Q: What does r²SCAN give for Pd8AgSe2 [Cm]?
A: The resistivity × MFP, worst axis is 21.1 ×10⁻¹⁶ Ω m².

Task: estimate the r²SCAN result for La2Ni3CuP4 [P-4m2].
Answer: rigidity modulus 72.1 GPa, Young's modulus of elasticity 183 GPa, ν 0.27, D_calc 6.79 g/cm^3, bulk modulus B 131 GPa and universal elastic anisotropy (AU) 0.27

Task: estimate the r²SCAN result for Pr2Co15Ga2 [R-3m].
Answer: ΔHf -0.03 eV/atom

Task: estimate the r²SCAN result for Sr2YAg5S6 [C2/m].
Answer: electron DOS effective mass 0.53 m_0, conduction-band effective DOS at 300 K 9.8e+18 cm^-3, energy separation to the next conduction band 0.50 eV, effective hole mass 1.2 m_0, m*_DOS,h 1.8 m_0 and 300 K effective density of valence-band states NV 5.9e+19 cm^-3